Within r2SCAN, Ti2CrGa5 (P4/mmm, no. 123) is found to have a modulus of rigidity (G) of 71 GPa and a Young's modulus (Y) of 175 GPa.

Within r2SCAN, the (31-3) surface of La4Y2O9 (C2/m) is found to have a surface energy γ of 0.98 J/m^2.